{"formula": "HfZr", "sg": "Pmmm", "xc": "DFT-r2SCAN", "E_form [eV/atom]": 0.0}
{"formula": "B1 Re3 Si2 V3", "sg": "P6̄2m, #189", "xc": "DFT-r2SCAN", "E_form [eV/atom]": -0.6}
{"formula": "La1 Sn2 Zn1", "sg": "P4/nmm, #129", "xc": "DFT-r2SCAN", "E_form [eV/atom]": -0.6}
{"formula": "Al1 Co1 Zn1", "sg": "Fdd2, #43", "xc": "DFT-r2SCAN", "E_form [eV/atom]": -0.2}
{"formula": "Fe4 Ni1 P1", "sg": "P3m1, #156", "xc": "DFT-r2SCAN", "E_form [eV/atom]": -0.1}
{"formula": "Sr2CuF6", "sg": "Cmce", "xc": "DFT-PBEsol", "E_form [eV/atom]": -3.1}
{"formula": "Ac1 Bi1 I5 La1", "sg": "C2/m, #12", "xc": "r2SCAN+D4", "E_form [eV/atom]": -1.6}
{"formula": "Hf3 Pt3 Rh1", "sg": "R3̄, #148", "xc": "DFT-r2SCAN", "E_form [eV/atom]": -1.1}